| Compound | Functional | Remark | E_ads at the most favorable site, referenced to the isolated atom, positive for binding [eV] | Energy change from an adatom on the pristine sheet to the most stable site [eV] |
|---|---|---|---|---|
| one Zr atom on a free-standing h-BN monolayer with a four-atom vacancy (one N atom plus its three nearest neighbors removed) | HSE06+rVV10 on r2SCAN+rVV10 geometries | the same calculation in r2SCAN+rVV10 missed its lab check | 14.39 | -13.28 |